First-principles data

## (0001)-oriented β-Si3N4 with surface concentrations of 6.0 × 10¹⁴ NH2/cm² and 6.0 × 10¹⁴ NH/cm², Si atom (in a molecule with no bond to the surface; bonded to 3 O and C) of intact adsorbed Si(nPr)(OMe)3, adsorption density 0.67 nm⁻²
HSE06 ΔSCF on r2SCAN+rVV10 geometries results
remark: not checked against measurements
core-level Si 2p3/2 binding-energy shift (relative to Si bonded to 3 O and C in gaseous Si(nPr)(OMe)3): -0.49 eV

## bare monoclinic HfO2(001), Si atom (in C3H10NSi; bonded to N and 3 C) of reacted SiMe3(NHSiMe3) (split into C3H10NSi (on Hf) and C3H9Si (on O)), coverage 0.95 per nm²
HSE06 ΔSCF on r2SCAN+rVV10 geometries results
remark: not checked against measurements; the surface is metastable, as it has a lower form; other products may be lower
Si 2p3/2 XPS binding-energy shift relative to Si bonded to N and 3 C in SiMe3(NHSiMe3) vapour: -0.16 eV